Computed values

| Compound | Space group | System | Theory | Remark | Result | lab value |
|---|---|---|---|---|---|---|
| delta-WN | P-6m2 | neutral W vacancy, 36-atom cell, W-rich | MACE-MPA-0 (machine-learned potential) | - | E_f -0.42 eV | - |
| defect stannite zinc indium selenide (101) surface | I-42m, #121 | 5.1 Å thin film | PBEsol | - | conduction band minimum below the vacuum level 4.81 eV | - |
| ordered PbTe0.5S0.5 (110) surface | P4/mmm, #123 | 6.3 Å thin film | HSE03 | - | theoretical bandgap energy 1.15 eV | - |
| AlInGaAs3 | P1, #1 | - | PBEsol | - | hole conductivity effective mass (directional harmonic mean) 0.103 m₀; excess enthalpy over a mechanical mixture of Cc In2GaAs3 and Cc Al2GaAs3 2.197 meV per atom | - |
| CaMgO4 | P21/c, #14 | - | PBE0@PBE | - | theoretical bandgap energy 6.59 eV | - |
| ordered Sc2S1.5Se1.5 | - | Pb dopant on a Sc site (next to 4 S and 2 Se) in a sheet, 1 out of 8 | SCAN | doubtful | electron work function 5.99 eV | - |
| KSbS2 | C2/c | (001) surface, 11.7 Å film | LAK | - | VBM depth below vacuum 4.87 eV | - |
| ordered Cd0.5Zn0.5Se (11-20) surface | P3m1, #156 | 4.2 Å thin film | PBEsol | doubtful: it includes the strain energy of another functional's geometry | specific surface energy 0.26 J/m2 | - |
| KBBF (KBe2BO3F2) | - | neutral vacancy on the K sublattice, 36 atoms per supercell | revPBE | - | total spin moment per cell 0.988 μ_B; highest spin magnetic moment among all atomic sites 0.076 μ_B | - |
| MgHg2S3 (11-20) surface | P3m1, #156 | 4.1 Å thin film | HSE06@PBE | - | theoretical direct gap Eg,dir 2.753 eV | - |
| chalcopyrite magnesium germanium phosphide (110) surface | - | 6.1 Å thin film | HSE06@PBE | - | theoretical direct gap Eg,dir 1.270 eV | bulk MgGeP2 (sphalerite, F-43m): band gap 2.0 eV |
| BaHfAl4 | R3m | neutral Ba interstitial, under +1% of biaxial strain in the (111) plane, 24-atom cell, from the pure elements | PBE | doubtful | E_f 5.14 eV | - |
| Pb6SeS5 | C2/m, #12 | - | optB88-vdW | doubtful | electron effective mass 0.15 m₀ | - |
| YSc2In3N6 (100) surface | C2/m, #12 | 13.9 Å thin film | PBE | doubtful: it includes the strain energy of another functional's geometry | specific surface energy 0.98 J/m2 | - |
| HfTiGe2 | Amm2 | (010) surface, 3.8 Å film | PBEsol | - | mean density of states in a window of roughly ±0.2 eV centred on EF 1.124 states/eV per atom | - |
| Sr2HfSnO6 | I4/m | - | PBEsol | - | lattice parameter a 5.698 angstrom; c lattice constant 8.221 angstrom; density 7.073 g/cm3; average nearest-neighbor distance 2.164 angstrom; average nearest-neighbor distance around Sr (CN = 8) 2.724 angstrom | - |
| Li4CuFeCl8 | C2/m, #12 | Zn dopant on a Li site (site 2 of 2), 1 out of 8 | r²SCAN | - | mean density of states in a window of roughly ±0.4 eV centred on EF 0.116 states/eV per atom; DOS spin polarization near EF -96.05 %; total spin moment per cell 9 μ_B; highest spin magnetic moment among all atomic sites 3.555 μ_B | - |
| beta-NaFeO2-type LISe (010) surface | - | 8.6 Å thin film | MACE-MPA-0+D3(BJ) (machine-learned potential) | - | specific surface energy 0.56 J/m2 | - |
| InGa2AlSbAs3 | Cm, #8 | - | SevenNet-l3i5 (machine-learned potential) | - | polycrystalline shear modulus in the Voigt-Reuss-Hill approximation 24.52 GPa; Young's modulus (Voigt–Reuss–Hill average) 63.69 GPa; max. Γ phonon freq. (computed cell) 304.6 cm^-1; excess enthalpy over a mechanical mixture of Cm InGa2AlSb4 and Cm InGa2AlAs4 5.668 meV per atom; Poisson's ratio νH in the Hill approximation 0.299; empirically estimated Vickers hardness 3.703 GPa | - |
| CsCl-type ruthenium monosilicide (110) surface | Pm-3m, #221 | 10.2 Å thin film | optB88-vdW | doubtful: it includes the strain energy of another functional's geometry | specific surface energy 1.59 J/m2 | - |
| V2NbN3 | P-62m | - | TPSS | - | mean density of states in a window of roughly ±0.4 eV centred on EF 0.282 states/eV per atom | - |
| ZrTiGe2Si2 | C2, #5 | - | LDA | - | mean density of states in a window of roughly ±0.4 eV centred on EF 0.342 states/eV per atom | - |
| AlB2N3 | - | 2D sheet | r²SCAN | - | VBM depth below vacuum 5.65 eV | - |
| indium bismuthide (InBi) | P63/mmc, #194 | (10-10) slab, 14.4 Å thin film | LDA | - | mean density of states in a window of roughly ±0.2 eV centred on EF 0.568 states/eV per atom | - |